Simulation summary

Compound & Space group & Case & Functional & Remark & Result \\
\hline
RbCa2Ta3O10 & P4/mmm & - & HSE & - & computed energy gap 3.7 eV \\
Nb2YO5N & Pnma & (201)-oriented surface & r²SCAN & - & surface energy per unit area 1.0 J/m² \\
V47MgN24 & Cm & (110)-oriented surface & r²SCAN & - & surface energy per unit area 2.9 J/m² \\
Nb15Ba2O32 & R-3 & (0001)-oriented surface & r²SCAN & - & adsorption energy of intact H2 (r²SCAN) -0.07 eV \\
AuCu7 & P4/mmm & (113)-oriented surface & r2SCAN+rVV10 & - & work function φ 4.8 eV \\
tetragonal BaNi2As2 & I4/mmm & (001) surface, slab: large & r²SCAN & - & E_ad of F using r²SCAN -2.229 eV \\
monoclinic Al2Lu4O9 & - & - & r²SCAN & - & modulus of rigidity 76 GPa; modulus of elasticity 195 GPa \\
CdAlSbTe & R3m & - & r2SCAN+rVV10 & - & V/N 32 Å^3/atom \\
GaZr3N & Cmcm & (130)-oriented surface & RPBE & - & E_ads(H) from RPBE -1.116 eV \\
y-Y2Si2O7 & - & interstitial Cu & r2SCAN, against HSE06's band edges & - & donor ionization energy ΔE_D from the conduction band edge 1.77 eV; acceptor charge transition level referenced to the VBM 5.30 eV; deepest defect level measured from the nearest band edge 1.77 eV \\
SnMgAsP & I212121 & (102)-oriented surface & r²SCAN & - & ionization energy 5.4 eV \\
tetragonal HfSrO3 & I4/mcm & interstitial Cu & the study of a defect (r2SCAN, against HSE06's band edges) & - & energy of formation of the defect with the Fermi energy at the gap centre, in the growth limit that favours it 2.91 eV; energy to form the interstitial from its elemental reservoir at a mid-gap Fermi level 2.91 eV \\
Pt3Nb5 & Cmmm & - & r²SCAN & - & B_0 222 GPa \\
CaCo3O13P3 & P21/m & - & r2SCAN+U & - & net magnetic moment μ 0.0 μB/atom \\
MgTiNi2Sb2 & I-42d & - & r2SCAN+rVV10 & - & elongation of the crystal's equilibrium form 1; flatness of the Wulff construction 1; weighted surface energy of the Wulff shape 1.71 J/m²; formation energy at a particle size of 5 nm -0.386 eV/atom \\
V2O3 & Ibca & (111) surface & r2SCAN+U & - & ΔE_ads(NH3) at a metal/metalloid cation site -1.12 eV \\
Sc2Mn2O7 & Fd-3m & (211)-oriented surface & r²SCAN & - & surface energy per unit area 2.0 J/m² \\
V2SrO5 & Pmmn & - & HSE & - & computed direct gap E_g^dir 3.28 eV \\
NbF4 & I4/mmm & - & r²SCAN & - & V/N 14 Å^3/atom \\
GaNiLa3 & C2/m & (20-3)-oriented surface & r²SCAN & on (20−3), C next to La, H to La and Ni & r2SCAN activation energy for dissociation of adsorbed CH4 0.82 eV; E_a(CH4(g) dissociative adsorption, r2SCAN) 0.658 eV; r²SCAN co-adsorption energy of adjacent CH4 fragments -0.42 eV; r2SCAN transition-state energy for CH4 dissociation 0.66 eV \\
NbHfC2 & R-3m & - & r²SCAN & - & B_0 280 GPa \\
HfSmF7 & P21 & - & r²SCAN & 4f moments left out & net magnetic moment μ 0.0 μB/atom \\
LiSr3Pd & P-1 & (10-1) surface & r²SCAN & - & surface energy per unit area 0.4 J/m² \\
Nb3Se4 & P63/m & - & r²SCAN & - & modulus of rigidity 45 GPa; modulus of elasticity 113 GPa \\
ZnZr3N & Cmcm & (001)-oriented surface & r²SCAN & - & surface energy per unit area 2.0 J/m² \\
MoYN2 & P63/mmc & - & r²SCAN & - & modulus of rigidity 66 GPa; modulus of elasticity 181 GPa \\
Ni2Sc2Si & Immm & - & r²SCAN & - & modulus of rigidity 47 GPa; modulus of elasticity 126 GPa \\
FeTaSi2 & Pbam & - & r²SCAN & - & net magnetic moment μ 0.0 μB/atom \\
SiP2O7 & P63/m & interstitial N & the study of a defect (r2SCAN, against HSE06's band edges) & - & energy of formation of the defect with the Fermi energy at the gap centre, in the growth limit that favours it 5.00 eV; energy to form the interstitial from its elemental reservoir at a mid-gap Fermi level 3.97 eV \\
Al16CdBa7O32 & P1 & - & r2SCAN0 & - & E_form -3.3 eV/atom \\
MgCd2Te3 & Cc & - & rev-vdW-DF2 & - & net magnetic moment μ 0.0 μB/atom \\
Al2Sr2O5 & Ima2 & - & r²SCAN & without LO-TO splitting & top zone-centre optical mode 879 1/cm \\